Simulation summary

| formula | symmetry | case | theory | electronic density of states near the Fermi level (within about 0.4 eV) [states/eV per atom] |
|---|---|---|---|---|
| tetragonal Au<sub>2</sub>RhSc | P4/mmm, No. 123 | Au<sub>Sc</sub><sup>0</sup> defect, 32 atoms per supercell | HSE | 0.176 |
| alpha-tungsten diphosphide | - | Br<sub>P</sub> defect (6-fold site), substituted fraction x = 1/24 | HISS | 0.199 |